First-principles data

With PBEsol, we obtain for NiRe2O8 in P-3m1 (+3% (0001) biaxial strain) a magnetization M of 0.2 μ_B/atom.

With PBEsol, we obtain for VCu3 in Pm-3m a magnetization M of 0.7 μ_B/atom.

With r2SCAN, we obtain for GeCu2O4 in C2/c a magnetization M of 0.0 μ_B/atom.

With r2SCAN, we obtain for TaNbCo10 in C2/m a magnetization M of 1.1 μ_B/atom.